{"compound": "Mo1 S1 Te1", "space_group": "P3m1, trigonal", "method": "rev-vdW-DF2", "V/N [Å3/atom]": 21.5}
{"compound": "C2 Ge1 Pb1", "space_group": "P-4m2, tetragonal", "system": "-1% uniaxial strain along [110]", "method": "PBEsol", "V/N [Å3/atom]": 14.7}